Calculated properties

We ran r2SCAN on Ir1 Tc1 in P-6m2 and found that its optical reflectivity R at 450 nm is 68 %, its optical reflectivity R at 550 nm is 70 %, its optical reflectivity R at 633 nm is 67 % and its optical reflectivity R at 650 nm is 66 %.
We ran r2SCAN on Ga2 Ge3 La3 in I4cm and found that its optical reflectivity R at 450 nm is 53 %, its optical reflectivity R at 550 nm is 50 %, its optical reflectivity R at 633 nm is 49 % and its optical reflectivity R at 650 nm is 50 %.